a shorted capacitor of wurtzite Al0.67Sc0.33N (0001) on Ti-ended TiN(111) and under Ru(0001), 8 cation planes thick, ordered alloy with zigzag chains of the rarer cation, rock-salt TiN and hcp Ru strained to fit the film, abrupt single-domain model, polarized toward the top interface, at the interface that the polarization points away from by r2SCAN+rVV10 (remark: not checked against measurements; the bottom electrode is strained by up to 5.6%) → film–electrode spacing, measured from the outermost cations to the first electrode plane 2.46 Å, buckling of the first electrode layer 0.08 Å, Bader charge per unit area of the electrode half nearer the interface 5.92 e/nm², Bader atomic charge averaged over the film's outermost N atoms -2.18 e, maximum height of the film's N atoms above its outermost cation plane 0.85 Å
zero-bias junction of w-AlN(0001) with Hf-terminated HfN(111) on both sides, 8 cation planes thick, rock-salt HfN strained to fit the film, abrupt single-domain model, at the interface that the polarization points away from by r2SCAN+rVV10 (remark: not checked against measurements) → film–electrode spacing, measured from the outermost cations to the first electrode plane 2.34 Å, buckling of the first electrode layer 0.00 Å, Bader charge per unit area of the electrode half nearer the interface 6.95 e/nm², Bader atomic charge averaged over the film's outermost N atoms -2.36 e, maximum height of the film's N atoms above its outermost cation plane 0.64 Å
polar Pca2_1 Hf₀.₅Zr₀.₅O₂(001) slab between the (0001) faces of two hafnium electrodes shorted together, 8 cation planes thick, ordered alloy, hcp Hf strained to fit the film, abrupt single-domain model, polarization counted from cubic fluorite, at the interface that the polarization points toward by r2SCAN+rVV10 (remark: not checked against measurements; the electrode is strained by up to 5.1%) → film–electrode spacing, measured from the outermost cations to the first electrode plane 2.66 Å, buckling of the first electrode layer 0.65 Å, Bader charge per unit area of the electrode half nearer the interface 2.34 e/nm², Bader atomic charge averaged over the film's outermost O atoms -1.37 e, maximum height of the film's O atoms above its outermost cation plane 1.31 Å
a shorted capacitor of wurtzite Al0.67Sc0.33N (0001) between Pt(111) electrodes, 8 cation planes thick, ordered alloy with zigzag chains of the rarer cation, fcc Pt strained to fit the film, abrupt single-domain model, with Mg in place of all the outermost cations at its top interface, polarized away from the top interface, at the interface that the polarization points toward by r2SCAN+rVV10 (remark: not checked against measurements) → film–electrode spacing, measured from the outermost cations to the first electrode plane 2.40 Å, buckling of the first electrode layer 0.11 Å, Bader charge per unit area of the electrode half nearer the interface -5.28 e/nm², Bader atomic charge averaged over the film's outermost N atoms -2.19 e, maximum height of the film's N atoms above its outermost cation plane -0.42 Å